- orthorhombic Ga2O3 (space group Pnma), +2.25% uniaxial strain along [100], other dimensions held: TPSSh calculated energy gap 2.55 eV; vs observed: unstrained Ga2O3 (monoclinic, C2/m): band gap 4.9 eV
- monoclinic V3Te2Se2 (space group C2/m), spins alternating (010) planes: HSE06 calculated energy gap 0.00 eV